First-principles data

## Al$_{3}$Ir$_{7}$ (C2/m, monoclinic)
MS-B86bl results
calculated VBM–CBM gap: 0.00 eV

## Pb3ZnS4 (P4/mmm)
B3PW91 results
calculated VBM–CBM gap: 1.26 eV

## ZrTiSe6 (P-1), on the lattice of ZrTiTe6
HSE06+D3(BJ) results
calculated VBM–CBM gap: 1.22 eV

## Rb2TaBr2I4 (I4/mmm)
HSE06 results
remark: doubtful: a missing or small moment may come from starting with too little spin, or none
calculated VBM–CBM gap: 0.00 eV